Simulation summary

Task: estimate the r2SCAN meta-GGA result for a neutral P vacancy defect (VP) (next to 3 Fe and 6 Mn) in Fe2P-type MnFeP (27-atom simulation cell).
Answer: mean outward shift of the defect site's first shell of neighbours -0.001 Å and largest shift of a host atom 0.087 Å

Q: What does r2SCAN meta-GGA give for a neutral Zr-on-Nb antisite defect (ZrNb) in Nb2 P1 Zr1 [#63] (24-atom simulation cell)?
A: The mean outward shift of the defect site's first shell of neighbours is 0.030 Å and the largest shift of a host atom is 0.054 Å.

Q: What does r2SCAN meta-GGA give for a neutral Si vacancy (site 4 of 6) in SnSi3C [Cm] (30-atom cell)?
A: The mean outward shift of the defect site's first shell of neighbours is -0.589 Å and the largest shift of a host atom is 2.021 Å.

Task: estimate the r²SCAN+D3(BJ) result for a neutral Mo vacancy (site 2 of 3) in Mo3Re2S10 [Cm] (30-atom cell).
Answer: mean outward shift of the defect site's first shell of neighbours 0.002 Å and largest shift of a host atom 0.159 Å